Computed values

At the DFT-r2SCAN level, amorphous Zr64Si36 oxide (remark: a learned potential made the glass) shows a static dielectric constant of 14.3.

According to DFT-r2SCAN, amorphous Hf0.82Zr0.1La0.08O0.94N0.68 (remark: a learned potential made the glass) has a static dielectric constant of 24.0.

According to DFT-r2SCAN, amorphous Si24Ge15Sb10S51 (remark: a learned potential made the glass) has a static dielectric constant of 9.29.

According to DFT-r2SCAN, amorphous Si46Al37P12Zr5 oxide (remark: a learned potential made the glass) has a static dielectric constant of 4.98.

According to DFT-r2SCAN, amorphous Hf88Al12 oxide (remark: a learned potential made the glass) has a static dielectric constant of 18.1.

According to DFT-r2SCAN, amorphous 49.6Al2O3-42.5HfO2-7.9Y2O3 (mol%) (remark: a learned potential made the glass) has a static dielectric constant of 11.8.

According to DFT-r2SCAN, amorphous 24.3Nb2O5-36.5GeO2-28.4SiO2-10.8Ta2O5 (mol%) (remark: a learned potential made the glass) has a static dielectric constant of 10.6.

According to DFT-r2SCAN, amorphous 64.9HfO2-18.2Ta2O5-16.9Al2O3 (mol%) (remark: a learned potential made the glass) has a static dielectric constant of 17.8.

At the DFT-r2SCAN level, amorphous 41.8In2O3-29.8ZnO-28.4SiO2 (mol%) (remark: a learned potential made the glass) shows a static dielectric constant of 12.7.

At the DFT-r2SCAN level, amorphous 28.2Ta2O5-41HfO2-30.8SrO (mol%) (remark: a learned potential made the glass) shows a static dielectric constant of 16.6.

At the DFT-r2SCAN level, amorphous 96.4ZrO2-3.6Y2O3 (mol%) (remark: a learned potential made the glass) shows a static dielectric constant of 25.2.

According to DFT-r2SCAN, amorphous 27.4Al2O3-51.9HfO2-20.7La2O3 (mol%) (remark: a learned potential made the glass) has a static dielectric constant of 17.3.

At the DFT-r2SCAN level, amorphous 81ZrO2·14HfO2·5SiO2 (remark: a learned potential made the glass) shows a static dielectric constant of 23.2.

At the DFT-r2SCAN level, amorphous 57ZrO2·27HfO2·16TiO2 (remark: a learned potential made the glass) shows a static dielectric constant of 21.7.

At the DFT-r2SCAN level, amorphous B51N35C14 (density 2.341 g/cm³) (remark: a learned potential made the glass) shows a static dielectric constant of 8.19.

According to DFT-r2SCAN, amorphous Zr92La8 oxide (remark: a learned potential made the glass) has a static dielectric constant of 23.3.

At the DFT-r2SCAN level, amorphous Y46Zr30Ta24 oxide (remark: a learned potential made the glass) shows a static dielectric constant of 20.4.

At the DFT-r2SCAN level, amorphous Al51Hf33Ti16 oxide (remark: a learned potential made the glass) shows a static dielectric constant of 14.7.

At the DFT-r2SCAN level, amorphous Sb46S54 (remark: a learned potential made the glass) shows a static dielectric constant of 18.5.

At the DFT-r2SCAN level, amorphous 31In2O3·27.8Ga2O3·41.3ZnO (remark: a learned potential made the glass) shows a static dielectric constant of 15.1.

At the DFT-r2SCAN level, amorphous Ge37As11Te27Se25 (remark: a learned potential made the glass) shows a static dielectric constant of 20.1.

At the DFT-r2SCAN level, amorphous 83.5Ta2O5-16.5SiO2 (mol%) (remark: a learned potential made the glass) shows a static dielectric constant of 16.1.

At the DFT-r2SCAN level, amorphous 64.8SiO2-13.6Al2O3-21.6ZrO2 (mol%) (remark: a learned potential made the glass) shows a static dielectric constant of 6.53.

At the DFT-r2SCAN level, amorphous 48.9SiO2-23.7Nb2O5-20.1Ta2O5-7.2PbO (mol%) (remark: a learned potential made the glass) shows a static dielectric constant of 12.3.

According to DFT-r2SCAN, amorphous 34.2In2O3-34.9GeO2-30.9SiO2 (mol%) (remark: a learned potential made the glass) has a static dielectric constant of 11.0.

At the DFT-r2SCAN level, amorphous 44.3In2O3-16.5Ga2O3-13Al2O3-26.1SnO2 (mol%) (remark: a learned potential made the glass) shows a static dielectric constant of 13.4.

At the DFT-r2SCAN level, amorphous 83.7ZrO2-12.2Ta2O5-4.1Lu2O3 (mol%) (remark: a learned potential made the glass) shows a static dielectric constant of 21.1.

At the DFT-r2SCAN level, amorphous As7Sn7Se86 (remark: a learned potential made the glass) shows a static dielectric constant of 9.93.

According to DFT-r2SCAN, amorphous 61.3Y2O3-38.7ZrO2 (mol%) (remark: a learned potential made the glass) has a static dielectric constant of 20.6.

At the DFT-r2SCAN level, amorphous 63.6HfO2-13.6La2O3-22.7SrO (mol%) (remark: a learned potential made the glass) shows a static dielectric constant of 19.0.

According to DFT-r2SCAN, amorphous 58ZnO·42SnO2 (remark: a learned potential made the glass) has a static dielectric constant of 14.2.

At the DFT-r2SCAN level, amorphous Zr0.38La0.34Hf0.28O1.177N0.435 (remark: a learned potential made the glass) shows a static dielectric constant of 25.2.